{"formula": "HfO2/SiO2/Si(001)", "case": "O atom (bonded to 1 Si at 1.60 Å and 1 Hf at 2.04 Å with an angle of 124°; 2.7 Å from the defect's centre; 0.5 Å into the amorphous SiO2 from the SiO2/HfO2 interface nearest the channel's upper face) at interstitial O (charge -2; 3.1 Å into the amorphous SiO2 from the SiO2/HfO2 interface nearest the channel's upper face) in a stack", "xc": "r2SCAN ΔSCF on HSE06 geometries", "remark": "atoms' shifts narrowly missed their lab check; one small model of the interface; includes a wider rearrangement of the stack; atoms move off their sites", "defect-induced shift in the O 1s binding energy of the same atom [eV]": -1.97}
{"formula": "a-Al2O3 with F coverage of 7.2 nm⁻²", "case": "O atom (bonded to C, and to Al of the surface) of intact adsorbed hexafluoroacetylacetone (enol), coverage 0.90 per nm²", "xc": "PBEsol ΔSCF on r2SCAN+rVV10 geometries", "remark": "not checked against measurements; one small patch, and a learned potential made the glass; the surface is metastable, as it has a lower form", "core-level O 1s binding-energy shift relative to O bonded to C in gaseous Hhfac [eV]": 0.35}
{"formula": "amorphous Ga2O3", "case": "O atom (neighbours Ga at 1.83 Å (which has 4 O), Ga at 1.88 Å (5 O), Ga at 2.03 Å (5 O)), defect-free, quenched sample 5", "xc": "LAK ΔSCF on r2SCAN geometries", "remark": "not checked against measurements; a learned potential made the glass", "O 1s core-level shift (CLS) from the mean O binding energy in the pristine film [eV]": -0.22}
{"formula": "amorphous In2O3", "case": "O atom (neighbours In at 2.10 Å (which has 4 O), In at 2.17 Å (5 O), In at 2.24 Å (6 O), In at 2.41 Å (5 O); 2.57 Å from the defect) at an O vacancy (charge +2; the missing O was bonded to 3 In; nearest metals In at 2.2 Å, In at 2.4 Å, In at 2.6 Å, In at 3.0 Å and In at 3.4 Å)", "xc": "LAK ΔSCF on r2SCAN geometries", "remark": "not checked against measurements; a learned potential made the glass; without the cell's charged background, about 0.2 eV higher per unit of positive charge", "O 1s core-level shift (CLS) from the mean O binding energy in the pristine film [eV]": 1.25}
{"formula": "amorphous indium zinc oxide with an atomic In:Zn ratio of 1:5", "case": "O atom (neighbours Zn at 1.99 Å (which has 3 O), Zn at 2.09 Å (5 O), Zn at 2.17 Å (4 O), Zn at 2.21 Å (4 O), In at 2.23 Å (6 O); 2.63 Å from the defect) at an O vacancy holding one H (charge +1; as H on metal; the missing O was bonded to 4 Zn; nearest metals Zn at 1.9 Å, Zn at 1.9 Å, Zn at 2.1 Å, Zn at 2.6 Å and Zn at 3.2 Å)", "xc": "LAK ΔSCF on r2SCAN geometries", "remark": "not checked against measurements; a learned potential made the glass; without the cell's charged background, about 0.2 eV higher per unit of positive charge", "O 1s core-level shift (CLS) from the mean O binding energy in the pristine film [eV]": -0.05}
{"formula": "hexagonal La2O3", "sg": "P-3m1", "case": "Ge on La's site next to a vacancy of O, charge +1, on the O site with 4 La at 2.37 to 2.45 Å, atom: O with 1 Ge at 1.92 Å and 3 La at 2.37 to 2.41 Å, 1.9 Å from the defect", "xc": "HSE06 ΔSCF on r2SCAN geometries", "remark": "such values missed their lab check", "O 1s XPS chemical shift vs. the equivalent site in the defect-free crystal [eV]": 0.72, "O 1s binding energy minus its site-averaged value in the defect-free lattice [eV]": 0.85}
{"formula": "amorphous gallium zinc oxide with an atomic Ga:Zn ratio of 5:1", "case": "O atom (neighbours Ga at 1.81 Å (which has 4 O), Zn at 1.96 Å (4 O), Zn at 2.13 Å (6 O)), defect-free, quenched sample 5", "xc": "HSE06 ΔSCF on r2SCAN geometries", "remark": "not checked against measurements; a learned potential made the glass", "O 1s core-level shift (CLS) from the mean O binding energy in the pristine film [eV]": -0.66}
{"formula": "amorphous gallium zinc oxide with an atomic Ga:Zn ratio of 1:1", "case": "O atom (of a hydroxyl; neighbours Zn at 1.92 Å (which has 4 O), Zn at 2.11 Å (4 O), Zn at 2.21 Å (4 O); H at 0.976 Å; 0.98 Å from the defect) at interstitial H (charge +1; as a hydroxyl; nearest metals Zn at 2.4 Å, Zn at 2.4 Å, Zn at 2.4 Å, Zn at 2.7 Å and Ga at 2.7 Å)", "xc": "r2SCAN ΔSCF", "remark": "a learned potential made the glass; without the cell's charged background, about 0.2 eV higher per unit of positive charge", "O 1s core-level shift (CLS) from the mean O binding energy in the pristine film [eV]": 1.61}